Compound & Symmetry & Case & measured & Functional & Remark & Result \\
\hline
WGeSi & C2/m & - & - & PW91 & - & density of states within about 0.2 eV of the Fermi energy 0.175 states/eV per atom \\
Mg$_{4}$SSe$_{3}$ & R3m & chlorine on the selenium site (site 1 of 3), 1 in every 12 substituted & - & PW91 & doubtful: it includes the strain energy of another functional's geometry & substitutional energy 1.3 eV \\
aluminum arsenide & - & (11$\bar{2}$0)-oriented film, ~9 Å thick, outermost As replaced by Sb & - & PBEsol & - & density of states within about 0.2 eV of the Fermi energy 0.267 states/eV per atom \\
HfTi$_{3}$ intermetallic & P4/mmm & - & - & r2SCAN+SOC & doubtful: it includes the strain energy of another functional's geometry & enthalpy of formation 0.1 eV/atom \\
lead tin oxide (PbSnO$_{2}$) & P4/nmm & two-dimensional crystal, 3 ML & - & PBE+D3(BJ) & doubtful & valence band maximum below the vacuum level 3.4 eV \\
zirconium tantalum carbide (Zr$_{2}$TaC$_{3}$) & P$\bar{3}$m1 & (10$\bar{1}$0) surface plane, 5.6 Å thick film & - & LDA & - & work function φ 3.8 eV \\
kyanite (Al$_{2}$SiO$_{5}$) & - & - & band gap 9.4 eV (kyanite, 300 K, normal-incidence specular reflectance) & vdW-DF-cx & - & calculated widest DOS gap near the Fermi level E$_{F}$ 5.740 eV; calculated gap between the highest occupied and lowest unoccupied levels 5.740 eV \\
Cu$_{4}$OS & P$\bar{4}$3m & (110) surface plane, 9.6 Å thick film & - & HSE06 & doubtful: the step to a band edge, which was taken from another method's bands, may not hold here & valence band maximum below the vacuum level 6.1 eV \\